Calculated properties

Calculations on Ga for Si in the film (site 4, with 6 Ti and 2 Si as neighbours) at a contact of amorphous Ti0.50Si0.50 on Si, sample 15 with HSE06+SOC yield a segregation energy from the bulk of -1.13 eV and a shift of the electron barrier of -0.126 eV.

With r²SCAN (unrelaxed, k points: 4, spin orbit: False), we obtain for the B_Si defect at film site 1 of Si/a-Hf0.50Si0.50 interface sample 4 (coordination environment: 3 Hf, 3 Si) a segregation energy from the bulk of -0.85 eV and a shift of the electron barrier of 0.055 eV.